Computed values

compound  system  method  remark  XPS binding-energy shift of Zr 3d from the same atom's defect-free value [eV]
o-Hf0.5Zr0.5O2(100)/a-SiO2 heterostructure  Zr atom (bonded to 1 H at 2.05 Å and 6 O at 2.05 to 2.42 Å; bonded to the added H; 1.4 Å into the orthorhombic Hf0.5Zr0.5O2 from the interface) at an O vacancy with added H (charge +1; 0.4 Å into the orthorhombic Hf0.5Zr0.5O2 from the interface) in a stack  r²SCAN ΔSCF on HSE06 geometries  atoms' shifts narrowly missed their lab check; one small model of the interface; the alloy is an ordered stand-in; includes a wider rearrangement of the stack  0.29